Simulation summary

We ran r2SCAN+U on RaMn2Cm2O7 in I4/mmm and found that its plasma frequency is 2.26 eV, its rms Fermi velocity ⟨v_F²⟩^(1/2) is 5.77 ×10⁵ m/s, its ρλ is 57.2 ×10⁻¹⁶ Ω m², its lowest plasma frequency ω_p is 0.02 eV, its maximum Drude plasma frequency is 2.77 eV and its resistivity–mean free path product along the best axis is 38.1 ×10⁻¹⁶ Ω m². When Sr2AgZn in P4/mmm is calculated with r2SCAN meta-GGA, the average Sr Bader charge is 1.26 e, the average Ag Bader charge is -1.28 e and the average Zn Bader charge is -1.24 e. When Gd2Ge2O7 in Fd-3m is calculated with r2SCAN meta-GGA, the slope of E_g versus pressure is 56.0 meV/GPa, the calculated slope of E_g versus the natural logarithm of volume is -11.8 eV, the calculated logarithmic volume derivative of the minimum direct bandgap is -12.7 eV, the d ln M/d ln V is 0.03 and the hydrostatic bulk modulus is 211 GPa. When ThRh2B2C in I4/mmm is calculated with r2SCAN meta-GGA, the shear elastic modulus is 71.9 GPa, the Young's modulus E is 195 GPa, the Poisson's coefficient ν is 0.36, the ρ is 10.3 g/cc, the hydrostatic bulk modulus is 230 GPa and the Ranganathan–Ostoja-Starzewski anisotropy index is 1.1. We ran r2SCAN meta-GGA on ZnZrTe2 in Amm2 and found that its zz component of the Zn electric-field-gradient tensor in its principal axis system is 1.85 ×10²¹ V/m², its electric field gradient asymmetry η at the zinc nucleus is 0.77, its modulus of the zinc nuclear quadrupole coupling e²Qq/h is 5.46 MHz, its highest pure quadrupole resonance frequency of zinc is 1.50 MHz, its zz component of the Zr electric-field-gradient tensor in its principal axis system is 2.90 ×10²¹ V/m² and its electric field gradient asymmetry η at the zirconium nucleus is 0.74. We ran r2SCAN meta-GGA on iridarsenite (IrAs2) and found that its electron DOS effective mass is 1.3 m0, its effective density of states in the conduction band at 300 K is 3.8e+19 per cm³, its energy separation to the next conduction band is 0.88 eV, its effective mass of a hole (m*_h) is 0.39 m0, its hole density-of-states effective mass is 1.0 m0 and its effective valence band density of states (300 K) is 2.6e+19 per cm³. We ran r2SCAN meta-GGA on Li4VN3 in Ibca and found that its average Bader volume of Li is 3.0 Å^3, its average Bader volume of V is 8.1 Å^3 and its average Bader volume of N is 18.3 Å^3. We ran r2SCAN+rVV10 on CeSbBr6 in C2/m and found that its absolute local spin moment on Ce including SOC is 1.00 μB and its total spin magnetization with SOC is 0.99 μB per formula unit. When Ge2S3Br2 in P-1 is calculated with r2SCAN+rVV10, the effective mass of electrons at an angle of 21° to the crystallographic c axis is 0.95 m0, the effective mass of electrons at an angle of 5° to [11−1] is 1.1 m0 and the effective mass of electrons at an angle of 18° to [1−10] is 1.4 m0. When Ag3IrF7 in Cm is calculated with r2SCAN meta-GGA, the second-order elastic constant C11 is 42.5 GPa, the second-order elastic constant C12 is 43.9 GPa, the second-order elastic constant C13 is 39.1 GPa, the second-order elastic constant C22 is 56.3 GPa, the second-order elastic constant C23 is 40.3 GPa and the second-order elastic constant C33 is 64.9 GPa. When Ba3Sn5 in Cmcm is calculated with r2SCAN meta-GGA, the formation enthalpy is -0.72 eV per atom. When Ca5V3O12Cl apatite is calculated with r2SCAN meta-GGA, the average Bader volume of Ca is 12.3 Å^3, the average Bader volume of V is 7.4 Å^3, the average Bader volume of O is 15.6 Å^3 and the average Bader volume of Cl is 29.2 Å^3.